Calculated properties

## tetragonal Co1 Ni1 S4 Sn1 (space group P4_122)
r²SCAN+rVV10 results
maximum local magnetic moment: 2.19 μ_B
saturation magnetisation μ_0M_s: 0.09 T

## monoclinic Ni2 O5 Sc2 (space group P2_1/c)
r²SCAN+U results
maximum local magnetic moment: 1.68 μ_B
saturation magnetisation μ_0M_s: 0.00 T
ferromagnetic stabilization energy relative to the lowest competing magnetic order: -51 meV per magnetic atom

## hexagonal Ir1 Mn1 Si1 (space group P-62m)
r²SCAN results
maximum local magnetic moment: 3.78 μ_B
saturation magnetisation μ_0M_s: 1.09 T
absolute DOS spin polarization at E_F: 38 %
ferromagnetic stabilization energy relative to the lowest competing magnetic order: 14 meV per magnetic atom
measured: Ir1 Mn1 Si1 (Pnma): ordered moment = 3.8 μB (for Mn, non-collinear cycloidal magnetic structure, neutron scattering)

## triclinic Fe2 O19 Ti8 (space group P-1)
r²SCAN+U results
maximum local magnetic moment: 3.87 μ_B
saturation magnetisation μ_0M_s: 0.00 T
ferromagnetic stabilization energy relative to the lowest competing magnetic order: -105 meV per magnetic atom

## Pb2HfReO6 (space group C2/m)
r²SCAN results
maximum local magnetic moment: 1.38 μ_B
saturation magnetisation μ_0M_s: 0.00 T
ferromagnetic stabilization energy relative to the lowest competing magnetic order: -70 meV per magnetic atom

## scacchite (manganese chloride) (space group R-3m)
r²SCAN+U+rVV10 results
maximum local magnetic moment: 4.50 μ_B
saturation magnetisation μ_0M_s: 0.00 T
ferromagnetic stabilization energy relative to the lowest competing magnetic order: -1 meV per magnetic atom

## tetragonal Au3 Mn2 (space group I4/mmm)
r²SCAN results
maximum local magnetic moment: 4.20 μ_B
saturation magnetisation μ_0M_s: 0.00 T
absolute DOS spin polarization at E_F: 0.00 %
ferromagnetic stabilization energy relative to the lowest competing magnetic order: -90.2 meV per magnetic atom

## tetragonal Cr1 O5 Sr2 Y1 (space group P4/nmm)
r²SCAN+U results
maximum local magnetic moment: 2.29 μ_B
saturation magnetisation μ_0M_s: 0.00 T
ferromagnetic stabilization energy relative to the lowest competing magnetic order: -1.7 meV per magnetic atom